ZrNbB4 in Immm, no. 71
functional: GGA-PBEsol
average nearest-neighbor distance around Nb (CN = 12): 2.471 Å